Simulation summary

Cd2SeTe (Pmm2), neutral Cd vacancy (site 5 of 6), 24-atom cell by MS0 (remark: doubtful) → net spin magnetization integrated over the cell 0.296 μB, maximum spin magnetic moment on a single atom 0.037 μB
Mg4Pd5Bi (P4/mmm, No. 123) by LDA → N(E) within ~0.2 eV of E_F 0.357 states/eV per atom
LuScMnFe3C4 (C2, No. 5) by PBEsol → E_form -0.39 eV/atom
BaW4O12 (Im-3m, No. 229), phosphorus dopant on an oxygen site, 1 out of 24 by HSE06 → substitution energy 6.64 eV
CaIn2SnO6 (R3, No. 146), neutral missing indium atom (site 1 of 2), 30-site supercell by r2SCAN (remark: doubtful: the cell, or its vacuum, may be too small for this result) → mean radial shift ⟨Δr⟩ of the defect's first neighbours (negative if inward) 0.145 Å, maximum displacement of a host atom from its unrelaxed position 0.312 Å
(110)-oriented MgZrN2 surface (I4_1/amd, No. 141), 4.7 Å thick film by PBEsol → E_surf 2.96 J/m2
ScAl4N5 (I-4m2, No. 119), erbium dopant on a scandium site, 1 out of 5 by PBEsol → substitution energy 1.28 eV
Tb2O3 (P-3m1, No. 164) by HSE06 → net magnetic moment μ 2.40 μ_B/atom